DFT results

Crystal  System  Theory  Remark  Indium-115 isotropic HFC constant [MHz]  ¹¹⁵In dipolar hyperfine coupling T (A∥ = A_iso + 2T) [MHz]
cubic diindium trioxide  F interstitial next to a Zr dopant on an In site, charge +1, spin 1/2, on the In site with 6 O at a mean 2.19 Å, about C1 symmetry, nucleus: In with 6 O at 2.11 to 2.22 Å, 4.67 Å from the atom with the most spin  HSE06 hybrid DFT  a lower, rearranged state exists; the isotropic part lacks core polarization  -18.4  1.03